DFT results

Compound & Space group & System & Functional & Remark & Defect formation enthalpy ΔHf [eV] \\
\hline
AlPt9Ta2 & P4/mmm & C_i× defect, 24-atom supercell, elemental reference states & WC & doubtful: it includes the strain energy of another functional's geometry & 2.24 \\
Mo2TaZrS8 & P-6m2 & Va_Mo× defect, 36-atom supercell, elemental reference states & rev-vdW-DF2 & - & 5.75 \\
SnHf4C2As & P-6m2 & Va_Hf× defect (site 1 of 2), 32-atom supercell, elemental reference states & DFT (PBEsol) & - & 5.37 \\
AlGa2InSb4 & P-4m2 & Al_Sb× defect (next to 2 Ga and 2 In), 32-atom supercell, elemental reference states & TM & doubtful: it includes the strain energy of another functional's geometry & 1.73 \\
Pb2CaSrTe4 & P2/m & Cu_i× defect, 32-atom supercell, elemental reference states & hybrid DFT (HSE06) & doubtful: it includes the strain energy of another functional's geometry & 1.65 \\
Ga6Se5S & - & neutral Ga vacancy (site 1 of 6) in a sheet, 36-atom cell, from the pure elements & SevenNet-l3i5 (machine-learned potential) & - & 2.19 \\
CrWB & Immm & Va_W× defect, 30-atom supercell, elemental reference states & hybrid DFT (HSE06) & doubtful: it includes the strain energy of another functional's geometry & 4.32 \\
Tl2AgPdCl6 & Fm-3m & Tl_Ag× defect, 40-atom supercell, elemental reference states & DFT (r2SCAN) & - & -0.44 \\
Y2LuAlO6 & R-3 & neutral H interstitial, 30-atom cell, from the pure elements & DFT (r2SCAN) & - & 3.00 \\
Cu5Pt7 & Pmm2 & Va_Cu× defect (next to 6 Cu and 6 Pt), 36-atom supercell, Cu-rich conditions & hybrid DFT (HSE06) & doubtful: it includes the strain energy of another functional's geometry & 1.23 \\
ZnSc2Y & P4/mmm & Y_Zn× defect, 32-atom supercell, elemental reference states & PET-OMat-S (machine-learned potential) & - & 1.70 \\
Al2CuMo & Cmmm & N_i× defect, 32-atom supercell, elemental reference states & DFT (r2SCAN) & - & 0.04 \\
VTi3Ge4Si4 & C2 & H_i× defect, 36-atom supercell, elemental reference states & r2SCAN+SOC & doubtful: it includes the strain energy of another functional's geometry & 0.63 \\
Fe6Co3PtNi2 & Imm2 & neutral Co-on-Ni antisite (next to 4 Co and 8 Fe), 36-atom cell, from the pure elements & DFT (PBEsol) & - & 0.22 \\
GeBiTe3 & P-1 & Va_Te× defect (3-fold site), 30-atom supercell, elemental reference states & rVV10 & - & 0.62 \\
GaIn9Mg2 & P4/mmm & Mg_i× defect, 24-atom supercell, elemental reference states & optB88-vdW & doubtful: it includes the strain energy of another functional's geometry & 0.50 \\
Zn2Cd5STe6 & P1 & S_Te× defect (site 1 of 6), 28-atom supercell, elemental reference states & DFT (PBEsol) & - & -0.47 \\
Sn2GeSe3 & P3m1 & neutral Ge vacancy, 24-atom cell, from the pure elements & DFT-LDA & doubtful: it includes the strain energy of another functional's geometry & 0.57 \\
AlTa2Zr3C2 & P3m1 & Va_Zr× defect (site 3 of 3), 32-atom supercell, elemental reference states & hybrid DFT (HSE06) & doubtful: it includes the strain energy of another functional's geometry & 4.79 \\
Y2AgAl8 & P4/mmm & neutral Ag-on-Al antisite (site 3 of 3), 33-atom cell, from the pure elements & PET-OMat-S (machine-learned potential) & - & -0.08 \\
CuNiSr2 & R3m & Va_Sr× defect (site 2 of 2), 28-atom supercell, elemental reference states & SevenNet-0 (machine-learned potential) & - & 1.75 \\
Sn3La5Cl & P6_3/mcm & N_i× defect, 36-atom supercell, elemental reference states & hybrid DFT (HSE06) & doubtful: it includes the strain energy of another functional's geometry & -0.89 \\
Zn3Mg2Se4Te & R3m & Va_Mg× defect (next to 1 Se and 3 Te), 40-atom supercell, elemental reference states & DFT (PBEsol) & doubtful & 2.70 \\
Hf4ZrS9Se & P3m1 & neutral Hf interstitial, 60-atom cell, from the pure elements & rVV10 & doubtful & -0.93 \\
SiO2 & Cmc2_1 & Ar_i× defect, 24-atom supercell, O-rich conditions & MACE-MPA-0 (machine-learned potential) & - & 0.62 \\
RuCo2AlC & P4/mmm & neutral C vacancy, 30-atom cell, from the pure elements & DFT (PBEsol) & - & 0.34 \\
Zn5MgS5Te & P3m1 & Zn_i× defect, 48-atom supercell, elemental reference states & DFT-LDA & doubtful: it includes the strain energy of another functional's geometry & 1.91 \\
PdSi2P3 & Imm2 & Va_P× defect (next to 1 Pd and 3 Si), 30-atom supercell, elemental reference states & PET-OMat-S (machine-learned potential) & - & 2.62 \\
Cd6MgSe6Te & R3m & Va_Cd× defect (site 6 of 6), 42-atom supercell, elemental reference states & TM & doubtful: it includes the strain energy of another functional's geometry & 3.36 \\
Sn3CuPd12 & P4/mmm & Cu_Sn× defect (site 2 of 2), 32-atom supercell, elemental reference states & PET-OMat-S (machine-learned potential) & - & 1.90 \\
Hg3BeTe4 & P-43m & Va_Be× defect, 32-atom supercell, elemental reference states & hybrid DFT (HSE06) & doubtful: it includes the strain energy of another functional's geometry & 2.25 \\
Hf2Sn3S4Se6 & P3m1 & neutral Hf vacancy (next to 6 S), 45-atom cell, from the pure elements & MACE-MPA-0+D3(BJ) (machine-learned potential) & - & 8.53 \\